{"formula": "an intermediate of the gas-phase ligand exchange Ru(EtCp)2 + AlH3 → RuH(EtCp) + AlH2(EtCp)", "case": "singlet, with both the old and the new bonds", "xc": "ωB97X-D3(BJ)", "entropy change from the isolated reactants at 298 K and 1 bar [J/(mol K)]": -155.7, "length of the additional Ru-Al bond between the two reactants [Å]": 2.39, "MBO(Ru–Al) for the additional bond between reactants 1 and 2": 0.56, "length of the additional Ru-H bond between the two reactants [Å]": 1.69, "MBO(Ru–H) for the additional bond between reactants 1 and 2": 0.45, "net Hirshfeld charge on the first reactant moiety [e]": 0.01}
{"formula": "the reactant complex of the gas-phase reaction HfCpCl3 + cyclo[OSiH2OSiH2] → Hf(OSiH2OSiH2(cyclo[CHCHCHCHCH]))Cl3", "case": "singlet; second reactant: a molecular model of a siloxane ring of two Si; surface modeled: silica", "xc": "ωB97X-D3(BJ)", "entropy change from the isolated reactants at 298 K and 1 bar [J/(mol K)]": -180.5, "length of the shorter additional bond between the reactants (Cl-Si) [Å]": 2.96, "Mayer bond order of the shorter additional Cl-Si bond between the two reactants": 0.17, "r(Cl-Si) for the longer additional inter-reactant bond [Å]": 2.97, "bond order (Mayer) of the longer extra chlorine–silicon bond joining the two reactants": 0.17, "net Hirshfeld charge on the first reactant moiety [e]": -0.05}